compound  case  theory  remark  result
unsupported monolayer h-BN  one impact of a neutral 5 eV O atom, incident along the normal, on a line that passes 0.71 Å from B at the top and 0.73 Å from N at the top, slab at 0 K, at the moment of the greatest force on the projectile  r2SCAN molecular dynamics  one trajectory, not a mean  force on the projectile 21.2 eV/Å; distance from the projectile to the nearest B atom 1.19 Å; depth of the projectile (below the host's highest atom, negative above it) -0.96 Å
Si(100)-(2×1) with F-saturated dimers (1 F on each dimer Si)  one impact of a neutral 5 eV H atom, θ = 0°, impact point 0.1 Å from the uppermost Si atom, impact parameter 0.59 Å to an F at +1.5 Å and 0.10 Å to an Si at 0 Å relative to the top, Ts = 0 K, at the instant of maximum projectile force  r2SCAN molecular dynamics  one trajectory, not a mean  force on the projectile 16.1 eV/Å; distance from the projectile to the nearest Si atom 1.13 Å; depth of the projectile (below the host's highest atom, negative above it) -0.80 Å